DFT results

* cristobalite-like GeSe2 [I-42d, No. 122], As replacing Se: r2SCAN+rVV10 with HSE06 band edges (remark: such peaks were too low in GaN; this method missed its lab check on levels) emission peak energy for radiative hole capture in charge state -1 1.03 eV
* oxygen vacancy in amorphous In–Ga–Zn–O (In:Ga:Zn = 2:1:3), average over samples: HSE06 + transition-state theory with r2SCAN prefactors (remark: a learned potential made the glass; not checked against measurements) log10 of the defect diffusivity in cm²/s, charge +2, 100 °C -20.1, log10 of the defect diffusivity in cm²/s, charge +2, 200 °C -16.1, log10 of the defect diffusivity in cm²/s, charge +2, 300 °C -13.5, log10 of the defect diffusivity in cm²/s, charge +2, 400 °C -11.7
* Sr/Sn co-substituted GaN in the layered hexagonal phase, kept flat, with cation-site fractions of 8.33% and 8.33%, respectively, unstressed, disorder represented by a single Ga40Sr4Sn4N48 quasirandom cell: r2SCAN+rVV10 volume per cation site 24.01 Å³, ratio of the c to the a lattice parameter 1.391
* gaseous Ru(acac)⁺, triplet, cation of: (acetylacetonato)ruthenium: ωB97X-D3(BJ) ruthenium–oxygen distance (centre to ligand) 1.911 Å, θ_O-Ru-O 98 degrees